Computed values

Al4MgCa (F-43m, #216), Sr dopant on a Ca site, 1 in every 8 substituted
functional: PET-OMat-S (machine-learned potential)
substitutional energy: 0.35 eV